Calculated properties

We ran r²SCAN on ordered Ba3Mg0.5Zn0.5Se4 (R32, no. 155) and found that its mean electron effective mass is 0.85 m_e.